Computed values

RPBE//rev-vdW-DF2 gives the decomposition of an adsorbed C6 chain to adsorbed CCCC and adsorbed C2 on the (111) surface of iridium (chain-C6: a chain of bare carbon atoms) an ETS − EIS, with the adsorbed reactant as initial state of 2.24 eV.
CCSD(T)//ωB97X-D3(BJ) predicts that gas-phase CoF homolysis to Co and F (remark: not checked against measurements; a ground state's spin is unsure) has a D_0 of 4.82 eV.
r²SCAN predicts that a Zn atom (bonded to 4 O; 3.64 Å from the defect) at an O vacancy (charge +2; the missing O was bonded to 1 In and 2 Zn; nearest metals In at 2.2 Å, Zn at 2.4 Å, Zn at 2.5 Å, Ga at 2.7 Å and Ga at 2.8 Å) in amorphous-phase InGaZnO4 (remark: not checked against measurements; a learned potential made the glass; without the cell's charged background, about 0.2 eV higher per unit of positive charge; with the core hole its sign may differ) has an initial-state Zn 1s core-level binding energy shift relative to the Zn average in the defect-free film of 0.39 eV and an initial-state contribution to the Zn 1s binding energy shift, referenced to the same atom with no defect present of 0.27 eV.
DFT-LDA gives Ca/Mo co-doped tetragonal HfO2 (P42/nmc) with 6.25% Ca and 6.25% Mo on the cation sites (stress-free, one quasi-random Hf28Ca2Mo2O64 cell) (remark: the same calculation in r2SCAN+rVV10 missed its lab check; the tetragonal cell is distorted, and is tetragonal only on average; the cell is held, and may deform if free) a mean static relative permittivity at constant strain of 29.0, a smallest principal static relative permittivity, strain-clamped of 21.5, a median principal value of the static relative permittivity tensor, constant strain of 29.4 and a maximum principal static dielectric constant, strain-clamped of 36.2.
rev-vdW-DF2 predicts that an adlayer of atomic Si on Si-terminated HfSi(210) (axes b < c < a) (1.07 nm² cell) has an electron work function at a surface coverage of 18.7 nm⁻² of 4.33 eV and an adsorbate Bader charge, averaged over the adlayer, at 18.7 adsorbates/nm² of -0.14 e.
r2SCAN+rVV10 gives wurtzite GaN with Mg on 25% of the cation sites and Ti on 25% of the cation sites (stress-free, one quasi-random Ga24Mg12Ti12N48 cell) an effective CN of N of 3.8 and a d_mean(N), bond length of 1.962 Å.
r2SCAN ΔSCF predicts that Sb_{Zr} in monoclinic O2Zr (charge +1, atom: Zr with 7 O at 2.04 to 2.26 Å, 3.9 Å from the defect) (remark: such values missed their lab check, which had only other elements) has a Zr 3d binding energy shift with respect to the pristine bulk of 0.33 eV, an initial-state term of ΔEB(Zr 3d) (defective minus perfect crystal) of 0.35 eV and a core-hole screening component of the zirconium 3d XPS chemical shift vs. the defect-free crystal of -0.02 eV.
GGA-PBEsol gives the P-doped Σ5 (001) twist grain boundary of fcc Cu (1.56 solute atoms per nm²) (remark: the same calculation in r2SCAN missed its lab check) a segregation energy at the most favorable segregation site, referenced to the lowest-energy bulk Cu site (negative means segregation is favorable) of -0.47 eV.
r2SCAN-D4//ωB97X-D3(BJ) predicts that the gas-phase dissociation AlMe2(iBu) → AlMe(iBu) + CH3 (remark: not checked against measurements) has a D_0 of 3.24 eV.
transition-state theory on ωB97M(2)//ωB97M-V gives the gas-phase reaction InH2(iPr) → InH + C3H8 (remark: not checked against measurements; a structure keeps a stray imaginary mode; a lower saddle may have been missed) a log10 of the first-order rate coefficient at the high-pressure limit, in s⁻¹, at 200 °C of -12.5, a log10 of the first-order rate coefficient at the high-pressure limit, in s⁻¹, at 300 °C of -8.0 and a log10 of the first-order rate coefficient at the high-pressure limit, in s⁻¹, at 400 °C of -4.8.
optB88-vdW//rev-vdW-DF2 gives Ru(cymene)(chd) adsorbed on Ru(0001) precovered with 5.7 NH per nm² (1.59 nm² cell, chd: 1,3-cyclohexadiene, cymene: p-cymene) (remark: the same calculation in rev-vdW-DF2 missed its lab check on clean surfaces; it binds differently on the clean surface) a shift in adsorption energy vs. the clean surface (positive if weaker) of 0.37 eV.
LAK on r2SCAN geometries predicts that an O atom (bonded to 3 Ga; 3.40 Å from the defect) at an O vacancy (charge 0; the missing O was bonded to 2 Ga and 1 Zn; nearest metals Ga at 1.6 Å, Ga at 1.8 Å, Zn at 2.5 Å, Ga at 3.0 Å and Ga at 3.3 Å) in non-crystalline Ga-Zn oxide of metal composition Ga:Zn = 5:1 (remark: such values missed their lab check; a learned potential made the glass) has an electric quadrupole coupling constant C_Q of the O-17 nucleus of 5.06 MHz.